First-principles data

When a C interstitial in alpha-quartz silicon dioxide (spin magnetic moments of 0 and 1 μB in charge states 0 and -1, respectively) is calculated with r2SCAN (remark: one vibration describes it poorly; such values missed their lab check), the S (q = 0, from the q = -1 geometry) is 76, the ħω_eff, charge state q = 0, along the 0/-1 configuration coordinate is 25 meV, the S (q = -1, from the q = 0 geometry) is 39, the ħω_eff, charge state q = -1, along the 0/-1 configuration coordinate is 36 meV and the 0 K emission peak width (FWHM) for capture of a VBM hole by the -1 charge state is 0.61 eV.